Calculated properties

Task: estimate the HSE06 result for C on O's site next to F on O's site in alpha-Al2O3 (space group R-3c) (charge 0, spin 1/2, about C1 symmetry, nucleus: C with 4 Al at 1.90 to 1.97 Å, part of the defect and with the most spin).
Answer: ¹³C hyperfine A-tensor eigenvalue closest to zero -31.6 MHz, A(¹³C) principal value (second largest in magnitude) -32.3 MHz, largest-magnitude principal value of the ¹³C hyperfine tensor 163 MHz and core polarisation term of the ¹³C isotropic HFCC -72.1 MHz

Q: What does r2SCAN give for substitutional O on the N site at a pure-edge threading dislocation (b = a) in AlN (space group P63mc) (Burgers vector 1/3⟨11-20⟩, line along [0001], glide plane (1-100), core structure: 4 ring, one defect per 10.0 Å of line) (remark: not checked against measurements)?
A: The charge transition level ε(+1/0) at the dislocation core, relative to the bulk VBM is 2.55 eV and the ε(+1/-1) − E_VBM in the bulk is 4.61 eV.

Q: What does RPBE give for a single Co adatom on the Al(111) surface whose outermost layer is one-quarter Ru (remark: the same calculation in r2SCAN+rVV10 missed its lab check on metal adatoms; the adatom is metastable, as it's lower once it enters or rearranges the surface; functionals disagree on its spin; the added element's arrangement is assumed)?
A: The Eb of the adatom relative to the free atom (negative = bound) is -2.843 eV.

Task: estimate the vdW-DF2 result for HfCp(NMe2)3 adsorbed on bare Pd(111) (coverage 0.95 per nm², intact) (remark: the same calculation in r2SCAN+rVV10 missed its lab check).
Answer: adsorption energy E_ads (negative = exothermic) -1.20 eV

Task: estimate the r2SCAN-D4//ωB97X-D3(BJ) result for Ru(CH2CHCH2)2(cod) + Si2H6 → Ru(CH2CHCH2)(SiH3)(cod) + SiH3CH2CHCH2 in the gas phase (cod = 1,5-cyclooctadiene) (cod: 1,5-cyclooctadiene) (remark: not checked against measurements).
Answer: ΔHr(T = 298 K) 21.2 kJ mol⁻¹

Q: What does ωB97M-V//r2SCAN+rVV10 give for the ligand transfer F* + Al(CH3)3 → CH3* + AlF(CH3)2, which hands CH3 to a top Y atom (originally bonded to 3 O and 3 F) on fluorinated bixbyite Y2O3(111) with 3.1 F/nm² (1.94 nm² cell) (remark: r2SCAN+rVV10 missed its lab check on barriers; a higher saddle may lie on the way; a lower path may exist; the barrier may be largely the molecule's release from another site; the saddle may be that of another motion)?
A: The energy of the transition state relative to the isolated reactants is 0.38 eV and the ETS − E_products(ads) is 2.44 eV.

Task: estimate the binary-encounter-Bethe (BEB) theory on G0W0 levels//ωB97X-D3(BJ) result for gaseous AsMe2(NEt2) (name: (diethylamino)dimethylarsine) (remark: not checked against measurements).
Answer: position of the maximum in the electron ionisation cross-section 70 eV

Q: What does RPBE//r2SCAN+rVV10 give for the etch step *Zr + *NH2 + HF(g) → *Zr-F + NH3(g) (HF turning NH2 into NH3; once the site has reacted with 2 HF) on clean ZrN(100) (1.36 nm² cell) (remark: not checked against measurements; a better way to the gas may need less; its electronic state is in doubt)?
A: The energy to desorb the gaseous product is 1.05 eV.

Q: What does r2SCAN give for a freestanding [100]-oriented nanowire, 0.47 nm in diameter, of OsSi (space group Pm-3m) (4 atoms per repeat, as Os2Si2) (remark: not checked against measurements; magnetic here, unlike the bulk, perhaps spuriously)?
A: The per-atom excess energy E_exc vs. bulk (0 K) is 1.969 eV/atom and the effective surface energy γ_eff at 0 K (excess energy per nominal area) is 2.91 J/m^2.

Q: What does ωB97M-V/SMD//B3LYP-D4 give for acid hydrolysis of the Si–O bond in the SiO2 cluster model SiF3-OSi(OH)3 by aqueous H3O⁺ (1 further explicit water, etchant at 1 mol/L, associative path) (remark: this method missed its lab check; a lower path may exist; with so few waters the barrier may be far off)?
A: The electronic part (gas phase) of the Gibbs activation barrier at 25 °C is 56.4 kJ mol⁻¹, the continuum solvation correction ΔΔG_solv to the free-energy barrier at 25 °C is -13.0 kJ mol⁻¹, the ΔZPVE term in ΔG‡ (25 °C) is 9.6 kJ mol⁻¹, the thermal enthalpy contribution to the Gibbs free energy of activation at 25 °C is -3.3 kJ mol⁻¹ and the -TΔS term in the Gibbs free energy barrier at 25 °C is 53.6 kJ mol⁻¹.

Q: What does HSE06 ΔSCF give for a Si atom (bonded to 2 O at 1.62 to 1.63 Å and 2 N at 1.67 to 1.92 Å; 2.5 Å from the defect's centre; 1.7 Å into the amorphous SiO2 from the interface at the Si face (0001) of 4H-SiC) at an O vacancy (charge +2; 3.9 Å into the amorphous SiO2 from the interface at the Si face (0001) of 4H-SiC) in a stack of SiO2/4H-SiC structure (polar faces) after nitridation (remark: atoms' shifts narrowly missed their lab check; one small model of the interface; the frozen core made Si's shifts 12% too large in test molecules; includes this model's interface dipole; not converged with the cell's size)?
A: The Si 2p core-level shift relative to the mean binding energy inside defect-free 4H-SiC is 3.53 eV.

Q: What does HSE06 ΔSCF on r2SCAN geometries give for interstitial H adjacent to a P substitutional on Si in ZrSiO4 (space group I41/amd) (charge 0, atom: O with 1 P at 1.63 Å and 2 Zr at 2.13 to 2.19 Å, 1.6 Å from the defect) (remark: such values missed their lab check)?
A: The O 1s core-level shift relative to the perfect crystal is 0.12 eV.